Calculated properties

[r²SCAN] SiO2 (I-43m) (remark: signs depend on the cell's orientation): Pockels coefficient (r41) = -0.31 pm/V
[r2SCAN and r2SCAN+rVV10] HgZn2Se3 (Cc) (remark: signs depend on the cell's orientation): Pockels coefficient (r33) = -7.99 pm/V, Pockels coefficient (r21) = -5.20 pm/V, Pockels coefficient (r62) = -4.43 pm/V, Pockels coefficient (r23) = 4.29 pm/V, Pockels coefficient (r11) = 4.08 pm/V, Pockels coefficient (r51) = 3.43 pm/V
[r2SCAN and r2SCAN+rVV10] YCuTe2 (P3m1) (remark: signs depend on the cell's orientation): Pockels coefficient (r22) = -2.33 pm/V, Pockels coefficient (r33) = 2.28 pm/V, Pockels coefficient (r51) = 1.79 pm/V, Pockels coefficient (r13) = 0.66 pm/V
[r²SCAN] TlSrVO4 (P212121) (remark: signs depend on the cell's orientation): Pockels coefficient (r41) = -0.36 pm/V, Pockels coefficient (r52) = -0.21 pm/V, Pockels coefficient (r63) = 0.04 pm/V
[r²SCAN] Sm3CuSnS7 (P63) (remark: signs depend on the cell's orientation): Pockels coefficient (r33) = 1.81 pm/V, Pockels coefficient (r13) = -0.73 pm/V, Pockels coefficient (r51) = -0.65 pm/V, Pockels coefficient (r41) = -0.08 pm/V
[r2SCAN and r2SCAN+rVV10] Se (C2221) (remark: signs depend on the cell's orientation): Pockels coefficient (r63) = -3.86 pm/V, Pockels coefficient (r41) = -3.06 pm/V, Pockels coefficient (r52) = -2.83 pm/V
[r2SCAN and r2SCAN+rVV10] Ag2Al2TeSe3 (C2) (remark: signs depend on the cell's orientation): Pockels coefficient (r61) = -1.05 pm/V, Pockels coefficient (r22) = 0.75 pm/V
[r²SCAN] Ag3SnF7 (Cm) (remark: signs depend on the cell's orientation): Pockels coefficient (r53) = -0.84 pm/V, Pockels coefficient (r31) = 0.64 pm/V, Pockels coefficient (r13) = -0.62 pm/V, Pockels coefficient (r33) = -0.25 pm/V